DFT results

| crystal | symmetry | system | theory | remark | density of states within about 0.2 eV of the Fermi level [states/eV per atom] |
|---|---|---|---|---|---|
| Ga<sub>5</sub>NAs<sub>3</sub>Sb | Cm | cell parameters taken from In<sub>5</sub>NAs<sub>3</sub>Sb | v2-sregTM | doubtful: a control may not isolate what it is meant to, or may not be quite as described | 0.164 |